Calculated properties

CdZn5O6 (P3m1), V_O^{×} (site 5 of 6), 36-atom supercell, referenced to the pure elements by optB88-vdW (remark: doubtful: it includes the strain energy of another functional's geometry) => E_f 4.59 eV